amorphous gallium-zinc oxide (1:2 Ga:Zn), Ga atom (neighbours O at 1.87, 1.90, 2.04 and 2.04 Å; H at 1.66 Å; nearest metal Zn at 2.96 Å; 1.66 Å from the defect) at interstitial H (charge -1; as H on metal; nearest metals Ga at 1.7 Å, Zn at 1.7 Å, Ga at 2.6 Å, Zn at 2.9 Å and Zn at 3.3 Å) by r²SCAN ΔSCF (remark: not checked against measurements; a learned potential made the glass; usually not the lowest form at this charge; without the cell's charged background, about 0.2 eV higher per unit of positive charge) => ΔBE(Ga 2p) relative to the Ga mean in the defect-free film 0.13 eV
reaction Ta(NH3)Cp(CO)3* → Ta(NH3)Cp(CO)2* + CO* on N-terminated ε-TaN(10-11) by optB88-vdW//rev-vdW-DF2 (remark: the same calculation in rev-vdW-DF2 missed its lab check; the barrier may be too low, as DFT didn't follow the whole path) => ETS − EIS, with the adsorbed reactant as initial state 0.41 eV
Si2N2O (space group Cmc21), F on O's site next to P on Si's site, charge 0, C1 symmetry, atom: the defect's F, with 1 Si as neighbours by r²SCAN => single-atom spring constant k_max along the stiffest direction with all other atoms clamped 35.9 eV/Å², on-site IFC (intermediate axis, other atoms fixed) 3.61 eV/Å², minimum principal value of the onsite force-constant tensor Φii (all other atoms clamped) 2.86 eV/Å²
a-Al2O3-coated a-InGaZnO4, Zn atom (bonded to 4 O at 1.98 to 2.17 Å and 1 F at 2.19 Å; bonded to the added F; 7.0 Å into the amorphous InGaZnO4 from the other interface) at an O vacancy with added F (charge +1; 6.3 Å into the amorphous InGaZnO4 from the interface) in a stack by r²SCAN ΔSCF on HSE06 geometries (remark: atoms' shifts narrowly missed their lab check; one small model of the interface) => Zn 2p BE shift (reference: mean peak position inside the amorphous InGaZnO4, defect absent) 0.85 eV
gaseous AlBrI, name: bromoiodoaluminium by binary-encounter-Bethe (BEB) theory on G0W0 levels//ωB97X-D3(BJ) (remark: this method missed its lab check) => maximum total electron ionization cross section σ_max 13.3 Å²
surface-hydroxylated m-ZrO2(-111) (4.5 OH_br/nm²), C atom (bonded to 3 H and C) of intact adsorbed EtI, areal coverage of 0.75 per square nanometer by r²SCAN+rVV10 => min. C-H bond distance 1.09 angstrom, max. C-H bond distance 1.10 angstrom, internuclear distance of the carbon-carbon bond 1.51 angstrom, vertical offset Δz from the highest non-H atom of the pre-adsorption surface 2.4 angstrom
clean AlAs(110) slab, reaction GaCl(g) → GaCl* (adsorption of a growth species), cell area 1.36 nm² by r²SCAN+rVV10 (remark: charges from the smooth valence density) => Bader charge of the adsorbed Ga atom 0.43 e, Bader charge of the adsorbed Cl atom -0.77 e
hydrolytic Si–N bond cleavage in the silicon nitride model cluster Si(OH)3–N(SiH3)2 by water with CH₃COOH assistance in the aqueous phase, associative attack at 1 molar etchant, with 3 more water molecules included explicitly by PBE0-D3(BJ)/SMD//B3LYP-D4 (remark: this method missed its lab check; in ωB97M-V/SMD it lies below a neighboring minimum, so is no barrier from that side) => free-energy change from the separated reactants to the second transition state (Si–N bond scission accompanied by hydrogen transfer) at 25 °C 46.0 kJ/mol
TaB2 (space group P6/mmm), C trapped at a vacancy of Ta, C next to 3 B, host B displaced off the lattice sites by RPBE on rescaled r²SCAN geometries (remark: not checked against measurements; the real crystal is probably full of vacancies, unlike this ideal one) => interstitial C–vacancy binding energy without zero-point correction (positive = attractive) 0.91 eV, vacancy trap binding energy for the carbon interstitial (attraction positive, r2SCAN ZPVE included) 0.92 eV
amorphous InGaZnO4 (cooled at 270 K/ps), Zn atom (neighbours O at 1.93, 1.96, 2.17 and 2.38 Å; H at 1.66 Å; nearest metal In at 2.65 Å; 1.66 Å from the defect) at an O vacancy with one H 3.0 Å away (charge -1; as H on metal; the missing O was bonded to 1 In, 1 Ga and 1 Zn; the metals nearest to the vacant site are Zn at 1.6 Å, In at 2.0 Å, Ga at 2.5 Å, Zn at 3.1 Å and Zn at 3.5 Å) by r²SCAN ΔSCF (remark: not checked against measurements; a learned potential made the glass; it may ionize in a larger cell; metals trap two of the electrons, and in HSE06 such forms are almost never as stable as charge +1; includes a lasting rearrangement of the glass; without the cell's charged background, about 0.2 eV higher per unit of positive charge) => ΔBE(Zn 2p) relative to the Zn mean in the defect-free film 0.23 eV
gaseous AsMe2(tBu), name: (tert-butyl)dimethylarsine by binary-encounter-Bethe (BEB) theory on G0W0 levels//ωB97X-D3(BJ) (remark: not checked against measurements) => electron ionization (EI) cross-section peak energy 68 eV
clean CoSi2(111) with the surface stacking sequence Si/Co/Si, surface Si atom (bonded to 3 Co and 2 Si, and to F of the adsorbate; 0.3 Å below the adsorbate-free surface's top heavy atom; one of 2 alike) beside intact adsorbed MoF6, areal coverage of 0.91 per square nanometer by r²SCAN on r²SCAN+rVV10 geometries (remark: partly dissociated, with a bond stretched by over 18%; at best metastable, as a reacted form is lower) => Bader charge on Si in the ground state 0.97 e, Bader charge of Si with the core hole (hole charge included) 0.20 e
GaN (wurtzite), Zn content 8.33% and Hf content 8.33% of cation sites, biaxially strained (0%) (0001) film, single Ga40Zn4Hf4N48 SQS, coherent polarization reversal through the layered hexagonal phase by r²SCAN (remark: not checked against measurements) => switching barrier Eb 446.8 meV per formula unit, energy difference between the reversed and initial states at fixed dopant positions 1.1 meV per formula unit, switched charge density along c divided by two (Ps) 127.1 μC/cm2
rutile TiO2 (space group P42/mnm), Al on Ti's site next to interstitial H, charge -1, spin 1/2, about C1 symmetry, nucleus: Ti with 6 O at 1.97 to 2.04 Å, with the most spin by DD-PBE0 on HSE06 geometries (remark: hardly checked against measurements for such a metal; the orbital term is left out, and may be large) => ⁴⁷Ti anisotropic hyperfine coupling b (A∥ = a + 2b) 10.7 MHz
non-crystalline In–Ga–Zn oxide with [In]:[Ga]:[Zn] = 1:4:1, Ga atom (bonded to 4 O at 1.84 to 1.88 Å), defect-free, melt-quenched sample 4 by r²SCAN with semicore states (remark: such values missed their lab check; a learned potential made the glass) => ⁷¹Ga quadrupolar coupling constant C_Q -16.8 MHz
P at the CSL interface of Mo(110) with two graphene layers, one solute atom per 1.12 nm², matched at 16:22 surface cells, rotated by 6.2°, graphene strained by -0.1% and -2.6% by RPBE+D4 (remark: not checked against measurements; an idealized interface, with no sites tried inside the graphene; its dispersion energy is unsure; its electronic state is unsure) => impurity segregation energy from substitutional solution in bulk molybdenum, energetically most favourable site (negative if bound) -1.65 eV